Compound, Space group, System, Method, Lattice parameter a [Å], Cell length c [Å], "⟨dNN⟩ (dopant site, 4-fold coordination) [Å]", Relative variation of the volume per atom [%]
trigonal MgCuZn4O6, "P3m1, no. 156", "Zn-site Al (Al_Zn) (site 4 of 4), 8.33% Al doping", GGA-PBE, 3.275, 15.79, 1.816, -0.339
Zn6S4SeTe, P3m1, "Al substituting for Zn (site 5 of 6), 16.7% Al", GGA-PBEsol, 3.963, 18.82, 2.369, 1.442